DFT results

PBEsol + Landauer transport run on Ti at the Σ7 (21-30)[0001] symmetric tilt grain boundary in hcp Ru, substituting for Ru, 3.28 solute atoms per nm² (remark: the same calculation in r2SCAN missed its lab check on pure metals' clean boundaries; may not be converged) finished: impurity-induced excess boundary resistance (resistance × area) = 0.114 fΩ m², area-normalized resistance = 0.694 fΩ m², average electron reflection coefficient = 50.3 %, conductance per area from the Landauer formula = 0.7244 ×10¹⁵ S/m²
HSE06-D3(BJ)//r2SCAN+rVV10 run on native copper oxide modeled as Cu2O(100) with 5.6 bridging OH nm⁻², reaction Ru(C6H6)(chd) → Ru(C6H6)* + chd (Ru(C6H6)(chd) = (benzene)(1,3-cyclohexadiene)ruthenium), 1.43 nm² surface unit cell (remark: not checked against measurements) finished: E(separated products) − E(separated reactants) = 1.82 eV
PBEsol ΔSCF on r2SCAN+rVV10 geometries run on O-covered Ir(111) (0.25 ML, fcc sites, 2×2), Cl atom (bonded to Ir of the surface) of reacted WCl6 (split into Cl5W (on Ir and O) and Cl (on Ir)), adsorption density 0.98 nm⁻² (remark: not checked against measurements; other products may be lower) finished: ΔBE(Cl 2p3/2) vs. Cl bonded to W in WCl6(g) (adsorbate-free surface work function Φ added) = -2.91 eV
r2SCAN+rVV10 run on P_Se in free-standing monolayer 2H-MoSe2 (remark: not checked against measurements) finished: formation energy when neutral (from black P and solid Se) = 1.52 eV
r2SCAN run on alpha-gallium(III) oxide, substitutional antimony on the gallium site (Sb(Ga)), charge state +2 finished: Sb off-site displacement Δr = 0.09 angstrom
r2SCAN + a Boltzmann size-effect model run on nickeline (nickel arsenide), J ⟂ [0001] within the (11-20) surface plane, single crystal, Fuchs-Sondheimer-type diffuse surfaces with p = 0 (remark: not checked against measurements; its bulk resistivity comes from a calculation that missed its lab check; the lattice has imaginary phonons at 295 K in one or more functionals) finished: electrical resistivity at T = 295 K for a square cross-section interconnect line with 5 nm width = 36.2 uOhm cm, electrical resistivity at T = 295 K for a square cross-section interconnect line with 10 nm width = 25.3 uOhm cm, electrical resistivity at T = 295 K for a square cross-section interconnect line with 20 nm width = 20.0 uOhm cm
r2SCAN run on HfO2 in the antipolar Pbca structure, dual-substituted on the cation sublattice with 6.25% Lu and 6.25% Nb, fully relaxed, single Hf28Lu2Nb2O64 SQS (remark: not checked against measurements) finished: minimum pseudocubic lattice parameter = 5.010 angstrom, intermediate-length cell edge in the pseudocubic setting = 5.068 angstrom, longest pseudocubic axis = 5.231 angstrom
CCSD(T)//ωB97X-D3(BJ) run on the gas-phase dissociative electron attachment e⁻ + SiF2Br2 → SiF2Br + Br⁻ (remark: not checked against measurements) finished: thermodynamic threshold energy at 0 K = 0.83 eV
LAK on r2SCAN geometries run on a-GaZnO (Ga:Zn = 5:1), O atom (bonded to 3 Ga and 1 Zn; 1.98 Å from the defect) at an O vacancy holding one H (charge +1; as H on metal; the missing O was bonded to 3 Ga; nearest metals Ga at 1.8 Å, Ga at 2.0 Å, Ga at 2.0 Å, Zn at 3.2 Å and Ga at 3.4 Å) (remark: such values missed their lab check; a learned potential made the glass; includes a lasting rearrangement of the glass) finished: ¹⁷O QCC (C_Q) = 1.97 MHz
r2SCAN-D4/SMD//B3LYP-D4 with no outer waters run on aqueous conversion of [Ti(C6H8N3O2)(OH)3] (distorted octahedral, singlet, ligand bound by 1 amine N, 1 carboxyl O and 1 ring N, protonated at ring N) to [Ti(C6H8N3O2)(OH)3(H2O)] (octahedral, singlet, ligand bound by 1 amine N and 1 carboxyl O, protonated at ring N), balanced by liquid water; ligand, in any protonation state: L-histidinate (remark: not checked against measurements) finished: Gibbs energy change under standard-state conditions at 25 °C = 16.3 kJ mol⁻¹
r2SCAN+rVV10//rev-vdW-DF2 run on reaction 10 TaN(s) + (CH3)2NNH2(g) → 2 Ta5N6(s) + 2 CH4(g) (remark: not checked against measurements) finished: ZPE-uncorrected reaction energy (electronic energies only) = -3.51 eV, thermodynamic driving force as ΔG of reaction at 200 °C, each gas at 1 bar = -4.49 eV, thermodynamic driving force as ΔG of reaction at 300 °C, each gas at 1 bar = -4.64 eV, thermodynamic driving force as ΔG of reaction at 400 °C, each gas at 1 bar = -4.78 eV
r2SCAN+rVV10//rev-vdW-DF2 run on surface reaction Ti(C2H4)(CH3)Cl2(a) → Ti(CH3)Cl2(a) + C2H4(a) over Al-terminated TiAl(110) (γ phase) (remark: this method puts whole depositions too far uphill; the energy of spin polarization is rev-vdW-DF2's; the slab's lower magnetic state isn't used) finished: ΔEr (each adsorbed species calculated separately) = 0.51 eV